{"formula": "V2C", "sg": "Pbcn", "xc": "rev-vdW-DF2", "remark": "not checked against measurements", "Gibbs free energy of formation at 200 °C (harmonic approximation) [eV per atom]": -0.506, "Gibbs free energy of formation at 300 °C (harmonic approximation) [eV per atom]": -0.500, "Gibbs free energy of formation at 400 °C (harmonic approximation) [eV per atom]": -0.495}
{"formula": "BH2OH on Mo(321)", "xc": "detailed balance with unit sticking on rev-vdW-DF2", "remark": "this method missed its lab check on binding energies", "log10(k_d/s⁻¹) for desorption at 200 °C": -4.9, "log10(k_d/s⁻¹) for desorption at 300 °C": -1.0, "log10(k_d/s⁻¹) for desorption at 400 °C": 1.7}
{"formula": "F2 on clean TiN(100)", "case": "coverage 0.86 per nm², reacted: split into 2 × F (on Ti), 1 F-F bond opened", "xc": "rev-vdW-DF2", "remark": "the same calculation in r2SCAN+rVV10 missed its lab check", "reactive adsorption energy relative to the gas-phase molecule (negative = exothermic) [eV]": -8.55}
{"formula": "amorphous 5:1:3 indium-gallium-zinc oxide", "case": "In atom (bonded to 5 O; 2.75 Å from the defect) at interstitial H (charge -1; as a hydroxyl; nearest metals Zn at 2.4 Å, Ga at 2.5 Å, In at 2.6 Å, In at 2.7 Å and In at 2.8 Å)", "xc": "r²SCAN", "remark": "not checked against measurements; a learned potential made the glass; metals trap two of the electrons, and in HSE06 such forms are almost never as stable as charge +1; without the cell's charged background, about 0.2 eV higher per unit of positive charge; with the core hole its sign may differ", "initial-state In 1s core-level shift (CLS) from the mean In binding energy in the defect-free film [eV]": 0.53, "initial-state In 1s core-level binding energy shift relative to the same atom in the defect-free structure [eV]": 0.61}
{"formula": "Rh", "sg": "Fm-3m", "case": "unsupported (111) film with a thickness of 0.66 nm, made, 3 layers of atoms, upper face decorated with ordered nitrogen adatoms (8 nm⁻²), J ∥ [10-1], T = 300 K", "xc": "PBEsol on rescaled r²SCAN geometries", "remark": "not checked against measurements; functionals differ widely on its moments", "ballistic conductance per unit width G/W [G₀/nm]": 11.8, "ballistic conductance normalised to cross-sectional area [×10¹⁵ S/m²]": 1.40, "specific ballistic conductance (G/A) divided by its bulk value": 0.600, "conductivity relative to bulk at the same constant relaxation time": 0.327, "ballistic conductance normalised by that of the bare film for the same transport direction": 0.660}
{"formula": "gas-phase reaction SbH2(OiPr) → SbH3 + Me2CO", "xc": "PBE0-D3(BJ)", "absolute wavenumber of the transition state's imaginary normal mode [cm⁻¹]": 922, "C···H separation in the TS structure for the bond undergoing scission [Å]": 1.385, "Sb···O separation in the TS structure for the bond undergoing scission [Å]": 2.291, "Sb···H separation in the TS structure for the nascent bond [Å]": 1.888}
{"formula": "interstitial N2 in low-density a-InGaZnO4 (4.75 g/cm³)", "case": "at a site next to a void, relaxing in charge state 0 to molecular N2 with one N not bonded to any metal and the other bonded to Zn at 2.37 Å, Fermi level at the CBM, relative to N2 gas", "xc": "DD-PBE0", "remark": "a learned potential made the glass; not checked against measurements; without dispersion; one site in one model", "formation energy of the defect in the 0 charge state [eV]": -0.07}
{"formula": "interstitial H in amorphous Ga-Zn-O with an Ga/Zn atomic ratio of 2/1", "case": "168-atom cell, configuration 3", "xc": "DD-PBE0 + transition-state theory with r²SCAN prefactors", "remark": "a learned potential made the glass; the activation energy is too high, to judge by measurements", "defect diffusivity at 100 °C in charge state +1, as log10(D in cm²/s)": -19.6, "defect diffusivity at 200 °C in charge state +1, as log10(D in cm²/s)": -15.8, "defect diffusivity at 300 °C in charge state +1, as log10(D in cm²/s)": -13.4, "defect diffusivity at 400 °C in charge state +1, as log10(D in cm²/s)": -11.7}
{"formula": "dissociation of adsorbed C2H4 into adsorbed CH2CH and H on the Co/Si-terminated CoSi2(110) surface", "xc": "rev-vdW-DF2", "remark": "this method missed its lab check", "energy barrier for the surface reaction from the adsorbed initial state [eV]": 1.07, "TS energy vs. gas-phase reactant [eV]": -0.35}
{"formula": "molybdenite (MoS2)", "sg": "P6_3/mmc", "case": "C substitutional on S", "xc": "r²SCAN+rVV10 with HSE06 band edges", "ZPL energy for electron capture by the 0 charge state [eV]": 0.76, "reorganization energy for electron capture by the q = 0 defect [eV]": 0.09, "average vibrational quantum for electron capture by a centre of charge 0 [meV]": 57, "Huang–Rhys factor S (lower bound, electron capture, q = 0)": 1.7, "classical ΔE_b for nonradiative electron capture at charge 0 [eV]": 1.20, "emission FWHM at 300 K for electron capture in charge state 0 [eV]": 0.19}
{"formula": "Ge4Se3S", "sg": "P-1", "case": "Zr substitutional on Ge, at the 2i position of the ordered alloy, a site surrounded by 1 S and 2 Se atoms at 2.53 Å on average", "xc": "HSE06", "remark": "a lower state may be missing", "emission FWHM at 300 K for electron capture in charge state +2 [eV]": 0.25}
{"formula": "Rh(C2H5)(CO)2/RhAl(110) with mixed Al/Rh termination", "xc": "optB88-vdW//rev-vdW-DF2", "remark": "the same calculation in rev-vdW-DF2 missed its lab check", "formation energy ΔE_f with respect to solid rhodium and gaseous CH4, H2O and H2 [eV]": 3.51}
{"formula": "a-TiSi2O6", "case": "one H2 molecule, at the bottleneck of one simulation cell, within a ring of 2 Ti, 4 Si and 6 O, centered 1.94 Å from the nearest atom of the unperturbed glass, shortest contact H···O 2.26 Å", "xc": "r²SCAN+rVV10", "remark": "not checked against measurements; a learned potential made the glass", "permeation barrier (highest point on the lowest-barrier path through the glass, relative to the free gas) [eV]": 0.33, "permeation-barrier zero-point correction ΔE_ZPE [eV]": 0.12}
{"formula": "the gas-phase dissociative ionization e⁻ + C6HF5 → C6F5⁺ + H + 2 e⁻", "case": "parent molecule: pentafluorobenzene", "xc": "ωB97M-V//ωB97X-D3(BJ)", "remark": "a ground state's spin is unsure; spin-contaminated", "thermochemical onset at 0 K [eV]": 14.74}
{"formula": "free pair of neutral calcium and rubidium atoms", "case": "ΔE = E_pair − ΣE_atom, lowest electronic state identified", "xc": "scalar-relativistic LDA", "remark": "not checked against measurements", "interaction energy at a separation of 0.6 Å [eV]": 765.8, "interaction energy at a separation of 0.7 Å [eV]": 480.9, "interaction energy at a separation of 0.8 Å [eV]": 314.0, "interaction energy at a separation of 0.9 Å [eV]": 207.2, "interaction energy at a separation of 1 Å [eV]": 138.4, "interaction energy at a separation of 1.1 Å [eV]": 95.12}
{"formula": "Mo(C6H6)2 on Si-terminated Mo3Si(110)", "xc": "rev-vdW-DF2", "remark": "this method missed its lab check", "adsorption energy E_ads (negative = bound) [eV]": -0.98, "formation energy relative to Mo(s), CH4(g) and H2(g) [eV]": 13.24}
{"formula": "bare ruthenium(0001)", "case": "reaction [C4H7O]* + Ru(chd)(CO)3 → [C4H7O]Ru(chd)(CO)2* + CO (Ru(chd)(CO)3 = tricarbonyl(1,3-cyclohexadiene)ruthenium) at a full inhibitor layer of butanal (bound by butanal → C4H7O* + ½ H2; 3.8 per nm²), 1.57 nm² slab cell, gas phase at 10 Pa", "xc": "transition-state theory on optB88-vdW//r²SCAN+rVV10", "remark": "not checked against measurements; an unconfirmed saddle; with estimated vibrations", "common logarithm of the forward reaction rate coefficient (per second, from the adsorbed state) at 250 °C": -13.2}
{"formula": "Ruddlesden-Popper Sr4Ti3O10 with 1 Zr for Ti in 2 formula units", "case": "stress-free, space group C2/m, the ideal Ruddlesden-Popper cell's axes a ≤ b, single domain at 0 K and fixed strain", "xc": "r²SCAN+rVV10 with PBEsol's Born charges and ε∞", "remark": "this method missed its lab check", "effective k value along a over ±1 MV/cm": 119, "field-induced polarization along a at 1 MV/cm [μC/cm2]": 10.46, "ESD at 1 MV/cm along a [J/cm³]": 4.37}
{"formula": "Al(CH3)F2 adsorbed on the Al-terminated (110) surface of γ-TiAl", "xc": "r²SCAN+rVV10//rev-vdW-DF2", "remark": "the same calculation in rev-vdW-DF2 missed its lab check on binding energies; the slab's lower magnetic state isn't used", "harmonic ΔG_ads at 200 °C, 10 Pa [eV]": -0.86, "harmonic ΔG_ads at 300 °C, 10 Pa [eV]": -0.60, "harmonic ΔG_ads at 400 °C, 10 Pa [eV]": -0.34}
{"formula": "Si(001)-(2×1) with H on the surrounding sites and one subsurface Sn atom right under the reaction site", "case": "reaction SiHCl3(g) → SiHCl2* + Cl* (dissociative adsorption) at the two atoms of one dimer (bare Si and bare Si), 2.36 nm² supercell", "xc": "HSE06-D3(BJ)//r²SCAN+rVV10", "remark": "r2SCAN+rVV10 missed its lab check on barriers", "activation barrier from the adsorbed state [eV]": 0.15, "transition-state energy relative to the separated reactants [eV]": -0.40, "ΔE‡_rev [eV]": 2.22, "overall energy barrier (largest rise from any state to a later one) [eV]": 0.15}
{"formula": "Ir(c-CCHCHCHCH)(CH2CHCHCH2)* → Ir(CH2CHCHCH2)* + c-CCHCHCHCH* on Ir(111)", "xc": "r²SCAN+rVV10//rev-vdW-DF2", "remark": "this method puts whole depositions too far uphill", "ΔE_rxn (species adsorbed separately) [eV]": 0.91}
{"formula": "aqueous conversion of [SbCl2(OH)(H2O)] (seesaw, singlet) to [SbCl2(OH)(H2O)2] (square pyramidal, singlet)", "case": "atom balance closed with H2O(liq)", "xc": "ωB97M-V/SMD//B3LYP-D4 with 12 explicit outer waters and a learned potential's vibrations", "remark": "not checked against measurements; unsure by about 10 kJ/mol", "standard Gibbs free energy change at 25 °C [kJ mol⁻¹]": 1.0}
{"formula": "In-Ga-O in the amorphous phase (In:Ga at. ratio 1:1)", "case": "O atom (bonded to 2 In and 1 Ga; 3.25 Å from the defect) at interstitial H (charge -1; as a hydroxyl; nearest metals In at 2.7 Å, In at 2.7 Å, Ga at 2.9 Å, In at 3.0 Å and In at 3.0 Å)", "xc": "r²SCAN", "remark": "such values missed their lab check; a learned potential made the glass; metals trap two of the electrons, and in HSE06 such forms are almost never as stable as charge +1", "¹⁷O quadrupolar coupling constant C_Q [MHz]": 5.25, "quadrupolar asymmetry": 0.36}
{"formula": "orthorhombic Hf0.5Zr0.5O2 sandwiched between two TiN(111) electrodes", "case": "O atom (bonded to 2 Hf at 2.13 to 2.62 Å and 3 Ti at 2.17 to 2.19 Å; 1.3 Å outside the electrode's outer plane that the polarization points away from) in a stack", "xc": "PBEsol ΔSCF on r²SCAN geometries", "remark": "atoms' shifts narrowly missed their lab check; one small model of the interface; the stack's own moments are left out; the oxide's binding energies are probably too high", "O 1s binding energy relative to the Fermi level, calibrated to one measured line [eV]": 531.49}